Simulation summary

MS2 gives AgAuSiTe4Zn (space group I-4) (remark: doubtful: it includes the strain energy of another functional's geometry) a ΔH_f of -0.07 eV per atom. RPA@r2SCAN gives Li2NbO3 (space group Immm) a ΔH_f of -2.50 eV per atom. r²SCAN gives MgMoSe4 (space group P2/c) a ΔH_f of -0.56 eV per atom. r²SCAN predicts that RuFe3Cd4 (space group P4/mmm) has a ΔH_f of 0.41 eV per atom. optPBE-vdW predicts that Bi4SeS (space group P-3m1) has a ΔH_f of -0.19 eV per atom. PET-MAD-S 1.6 (machine-learned potential) gives ordered YTe0.5S0.5 (space group R-3m) a ΔH_f of -1.93 eV per atom. optB88-vdW predicts that FeMn2Ni2Pt (space group P4mm) (remark: doubtful: it includes the strain energy of another functional's geometry) has a ΔH_f of -0.07 eV per atom. GGA-PBEsol predicts that Al2CNTi4 (space group P-31m) has a ΔH_f of -1.03 eV per atom. HSE gives Al8AsN4P3 (space group Cm) a ΔH_f of -0.81 eV per atom. RPA@PBEsol gives CoIn4 (space group Im-3m) (remark: doubtful: it includes the strain energy of another functional's geometry) a ΔH_f of 0.04 eV per atom. revTPSS gives Cu4Ni5SbSn2 (space group P3m1) (remark: doubtful: it includes the strain energy of another functional's geometry) a ΔH_f of -0.04 eV per atom. GGA-PBEsol gives HgPbZnCdS4 (space group Cm) a ΔH_f of -0.44 eV per atom. GGA-PBEsol predicts that C2GePb2Sn (space group I-4m2) has a ΔH_f of 0.99 eV per atom. DFT-LDA predicts that SeSnTe (space group P3m1) (remark: doubtful: it includes the strain energy of another functional's geometry) has a ΔH_f of -0.18 eV per atom. MACE-MPA-0 (machine-learned potential) predicts that InAlTe2 (space group Cm) has a ΔH_f of -0.39 eV per atom. optPBE-vdW gives CaIn2Rh (space group Cmcm) a ΔH_f of -0.53 eV per atom. r2SCAN-L predicts that Al5MoNiTi (space group Pmm2) (remark: doubtful: it includes the strain energy of another functional's geometry) has a ΔH_f of -0.37 eV per atom. r²SCAN gives AgGaO4Zn2 (space group Aem2) a ΔH_f of -1.43 eV per atom. r2SCAN+rVV10 gives C2NbSi (space group R3m) a ΔH_f of 0.34 eV per atom. r2SCAN+rVV10 gives HfS2Se2Ti (space group P-3m1) (remark: doubtful: it includes the strain energy of another functional's geometry) a ΔH_f of -1.52 eV per atom. DFT-LDA predicts that Cu15Pt (space group P-6m2) (remark: doubtful: it includes the strain energy of another functional's geometry) has a ΔH_f of 0.00 eV per atom. HSE predicts that AgRh2CoAl4 (space group R-3m) (remark: doubtful: it includes the strain energy of another functional's geometry) has a ΔH_f of -0.70 eV per atom. r²SCAN predicts that C5FeSe5 (space group C2/c) (remark: doubtful: it includes the strain energy of another functional's geometry) has a ΔH_f of 0.97 eV per atom. HSE predicts that Au2Ni3PdTa2 (space group Ibam) (Ibam order with 50% unlike pairs) (remark: doubtful: it includes the strain energy of another functional's geometry) has a ΔH_f of -0.18 eV per atom.